Simulation summary

When MgMnSe2 in R3m is calculated with DFT-PBE (remark: not the ground state), the net magnetic moment μ is 1.25 Bohr magnetons per atom. We ran PBE+U on Cr2Pb2K2O7 in P-3 and found that its net magnetic moment μ is 0.00 Bohr magnetons per atom. When Co7PtPd6 in P4/mmm (at 16 GPa) is calculated with WC, the net magnetic moment μ is 1.06 Bohr magnetons per atom. We ran DFT-PBEsol on Sn2Co3Mn3 in Amm2 (ε_biax = -3% in the (001) plane, all other strains zero) and found that its net magnetic moment μ is 1.18 Bohr magnetons per atom.